Calculated properties

aqueous [Co(C3H4N2)(H2O)5]³⁺ (octahedral, singlet, ligand bound by 1 ring N, protonated at ring N; ligand, in any protonation state: pyrazole) was studied in B3LYP-D4/C-PCM with 12 explicit outer waters, where its mean bond length from Co to the ligand's ring N equals 1.919 Å, its mean bond length from Co to water equals 1.922 Å, its number of hydrogen bonds donated to the outer waters equals 10 and its number of hydrogen bonds accepted from the outer waters equals 0.00.